First-principles data

Crystal; Symmetry; System; Functional; Remark; Result
trigonal V3WAl2C2; No. 156; neutral vacant W site, 32-atom supercell; N12; -; electronic DOS in a window of about ±0.4 eV centered on the Fermi energy 0.555 states/eV per atom
Sc2PdSi2; -; (100) film, about 13 Å thick (on the ordered crystal's own axes); rev-vdW-DF2; -; electronic DOS in a window of about ±0.2 eV centered on the Fermi energy 0.640 states/eV per atom
rhombohedral Mg3MoO6; No. 146; -; DFT-HSE06; -; "theoretical max. energy gap near E_F 3.873 eV; theoretical energy separation between the highest filled and lowest empty states 3.873 eV"
TaGeTe4; -; Bi dopant on a Ge site in a sheet, substitution level 1/6; DFT-HSE06; doubtful: the cells may differ in a second way, such as a distortion that only some of them made, so their differences needn't come from the stated change; substitutional energy 0.3 eV
Ba2YAg3Bi4; P-4m2; -; rev-vdW-DF2; -; electronic DOS in a window of about ±0.4 eV centered on the Fermi energy 0.424 states/eV per atom
trigonal Al2B6N5P3; No. 156; -; AM05; doubtful: it includes the strain energy of another functional's geometry; ΔE_f -0.6 eV per atom
hexagonal CaMg6Pr; No. 187; -; DFT-PBEsol; -; "a-axis lattice constant 6.785 Å; c 5.237 Å; D_calc 2.599 g cm⁻³; avg. NN distance r_NN 3.245 Å; average nearest-neighbor distance around Pr (CN = 12) 3.346 Å"
monoclinic Ta5Nb2MoC8; No. 12; vanadium dopant on a Nb site, substitution level 1/4; DFT-r2SCAN; -; "a-axis lattice constant 10.85 Å; b-axis lattice constant 6.282 Å; c 6.276 Å; average distance from the dopant site to its 6 nearest neighbors 2.189 Å; relative change in volume per atom -1.105 %"
ScZrZn2; Fm-3m; neutral Sc vacancy, 32-atom cell, from the pure elements; DFT (LDA); doubtful: it includes the strain energy of another functional's geometry; formation energy 2.8 eV
HgCdSTe; R3m; -; PBEsol+D3(BJ); -; theoretical energy separation between the highest filled and lowest empty states 0.000 eV
rhombohedral YAgAl4Ge2; No. 166; (10-10) surface, 6.1-Å-thick slab; DFT-r2SCAN; -; surface formation energy 1.2 J m⁻²
hexagonal CaAu2Al; No. 194; La dopant on a Ca site, substitution level 1/8; DFT-r2SCAN; -; substitutional energy -0.3 eV
rhombohedral La8PtAs3Te4; No. 166; -; r2SCAN+SOC; -; electronic DOS in a window of about ±0.4 eV centered on the Fermi energy 0.587 states/eV per atom
LaAuGa2Al4; P4/mmm; -; DFT-r2SCAN; -; electronic DOS in a window of about ±0.4 eV centered on the Fermi energy 0.226 states/eV per atom
Zr4ZnInC2; P-6m2; Cd substituting for Zn, 1 in 4; DFT-r2SCAN; -; substitutional energy -0.1 eV
tetragonal Ti5WRu4; No. 123; (110) surface, 8.6-Å-thick slab; DFT-PBEsol; -; electronic DOS in a window of about ±0.2 eV centered on the Fermi energy 0.922 states/eV per atom